When the (0 0 1) MoYN3 surface (space group #15) (8.6 Å film) is calculated with r²SCAN, the surface formation energy is 1.61 J/m^2.